First-principles data

When SrZrFe4Ge4 (space group C2/m) is calculated with DFT (PBEsol), the cell volume per atom is 16.0 Å³ per atom.